{"formula": "CuAu-I ordered InGaAs2", "sg": "P-4m2", "xc": "DFT-PBEsol", "remark": "doubtful", "elastic modulus C44 [GPa]": 41.75, "isotropic Poisson ratio (VRH)": 0.289, "empirically estimated Vickers hardness [GPa]": 4.560, "longitudinal wave speed cL in a polycrystal [km/s]": 4.309, "S-wave velocity of the polycrystalline material [km/s]": 2.348, "Debye temperature ΘD from the average sound velocity [K]": 265.5}